Simulation summary

[DD-PBE0 on HSE06 geometries] low quartz (silica), substitutional gold impurity at the silicon site (AuSi), charge 0, spin 1/2, about C1 symmetry, nucleus: O with 1 Si at 1.65 Å and 1 Au at 1.89 Å, 3.69 Å from the atom with the most spin (remark: the sign means little, as η is near 1): e²qQ/h for ¹⁷O = -8.31 MHz
[r²SCAN on HSE06 geometries] monoclinic HfO2 (P21/c), Y on Hf's site next to a vacancy of O, charge 0, spin 1/2, on the O site with 3 Hf at a mean 2.08 Å, about C1 symmetry, nucleus: O with 3 Hf at 2.04 to 2.18 Å, 3.73 Å from the atom with the most spin: e²qQ/h for ¹⁷O = 1.06 MHz, spin-up minus spin-down electron count in the atom's Voronoi cell = 0.037 electrons
[r²SCAN on HSE06 geometries] α-Al2O3 (R-3c), C on Al's site next to a vacancy of Al, charge +1, spin 3/2, about C1 symmetry, nucleus: O with 4 Al at 1.85 to 2.07 Å, 2.44 Å from the atom with the most spin (remark: a state with opposed spins is lower; the ground state is unsure; the sign means little, as η is near 1): e²qQ/h for ¹⁷O = 0.87 MHz